Computed values

compound; system; functional; remark; result
mono-H-terminated Si(100)-(2×1) (one H bonded to each dimer atom); etch step (*Si)2(*SiH)SiH + HF(g) + NH3(g) → (*Si)2(*SiH)SiF + H2(g) + NH3(g) (HF replacing H, with NH3 as the proton's relay), 1.18 nm² supercell; ωB97M-V//r2SCAN+rVV10 with a CCSD(T) cluster correction; "r2SCAN+rVV10 missed its lab check on barriers; a barrierless path may exist; a higher saddle may lie on the way; the saddle covers only a later part of the step; the saddle covers only part of the step"; barrier for the reverse step, starting from the adsorbed products 1.38 eV
α-cristobalite SiO₂(101) terminated by 4.9 non-geminal single silanol groups per nm²; "reaction O-Hf(NEt2)3* → O-Hf(NEt2)(NEtCHMe)* + HNEt2 (hydrogen transfer between ligands; following O-H* + Hf(NEt2)4 → O-Hf(NEt2)3* + HNEt2; the grafted Hf is bonded to one O and one OH of the surface), 1.63 nm² supercell"; ωB97M-V//r2SCAN+rVV10; "not checked against measurements; other bonds change too"; "ΔE‡_rev (adsorbed products) 0.96 eV; maximum uphill energy along the full pathway through desorption, from any state to any later one 1.98 eV"